Task: estimate the HSE result for Zr3Nb4N8 in Cm.
Answer: calculated minimum vertical gap between the valence and conduction bands 0.41 eV

Q: What does HSE give for K2CuMn2(SeH)Se3 in Aem2?
A: The calculated minimum vertical gap between the valence and conduction bands is 2.72 eV.

Q: What does r2SCANh give for MnHfO3 in R-3?
A: The calculated minimum vertical gap between the valence and conduction bands is 4.60 eV, the mass per unit volume is 7.73 g/cm³ and the decomposition energy ΔE_d (compound minus competing phases) is 40 meV/atom.

Task: estimate the r2SCAN+rVV10 result for YSbSe4 in Cm.
Answer: calculated minimum vertical gap between the valence and conduction bands 1.12 eV

Q: What does r2SCAN+U give for NiV2O5 in P-1?
A: The calculated minimum vertical gap between the valence and conduction bands is 1.29 eV.

Task: estimate the r2SCAN+U result for YWO4 in P2/c.
Answer: calculated minimum vertical gap between the valence and conduction bands 1.73 eV

Q: What does r²SCAN give for BaCu3NbO5 in P-1?
A: The calculated minimum vertical gap between the valence and conduction bands is 0.89 eV.

Q: What does r2SCAN+rVV10 give for Zn2AlO2(AsO4) in Cm?
A: The calculated minimum vertical gap between the valence and conduction bands is 0.79 eV.

Task: estimate the HSE result for tripotassium hydrogen diselenate in C2/m.
Answer: calculated minimum vertical gap between the valence and conduction bands 5.90 eV

Q: What does HSE give for triberyllium diphosphide in P42/nmc?
A: The calculated minimum vertical gap between the valence and conduction bands is 1.41 eV.

Task: estimate the HSE result for SrCO3 in Cmcm.
Answer: calculated minimum vertical gap between the valence and conduction bands 5.64 eV and calculated E_g^SOC 5.49 eV

Q: What does r2SCAN+rVV10 give for Sc2SnO5 in P21/c?
A: The calculated minimum vertical gap between the valence and conduction bands is 4.02 eV.

Q: What does r²SCAN give for tetragonal diruthenium trisilicide (spin polarisation off)?
A: The calculated minimum vertical gap between the valence and conduction bands is 0.52 eV.
In the lab, Ru2Si3 (high-temperature, P-4c2) shows a band gap of 0.44 eV (thermal gap).

Q: What does r²SCAN give for GaNbO3 in P21 (spin polarisation off)?
A: The calculated minimum vertical gap between the valence and conduction bands is 0.71 eV.

Task: estimate the r²SCAN result for BiScTe3 in P21/m.
Answer: calculated minimum vertical gap between the valence and conduction bands 1.25 eV

Task: estimate the HSE result for Cs2CoO3 in Cmcm.
Answer: calculated minimum vertical gap between the valence and conduction bands 3.06 eV, mass per unit volume 4.55 g/cm³ and decomposition energy ΔE_d (compound minus competing phases) 15 meV/atom